Simulation summary

We ran r2SCAN meta-GGA on La3Rh7Sn2 (R-3m, #166) and found that its interband imaginary permittivity ε″ at 3 eV is 15 and its interband imaginary permittivity ε″ at 5 eV is 7.9.
We ran r2SCAN meta-GGA on Cu7Sc2 (R-3m, #166) and found that its interband imaginary permittivity ε″ at 0.5 eV is 106, its interband imaginary permittivity ε″ at 0.75 eV is 46, its interband imaginary permittivity ε″ at 1 eV is 30, its interband imaginary permittivity ε″ at 1.25 eV is 22, its interband imaginary permittivity ε″ at 1.5 eV is 14 and its interband imaginary permittivity ε″ at 2 eV is 11.
We ran r2SCAN meta-GGA on MoPd4 (I4/m) and found that its interband imaginary permittivity ε″ at 0.5 eV is 66, its interband imaginary permittivity ε″ at 0.75 eV is 65, its interband imaginary permittivity ε″ at 1 eV is 55, its interband imaginary permittivity ε″ at 1.25 eV is 45, its interband imaginary permittivity ε″ at 1.5 eV is 47 and its interband imaginary permittivity ε″ at 2 eV is 61.
We ran r2SCAN meta-GGA on Nb3NiRu2 (Cmmm, #65) and found that its interband imaginary permittivity ε″ at 3 eV is 28 and its interband imaginary permittivity ε″ at 5 eV is 16.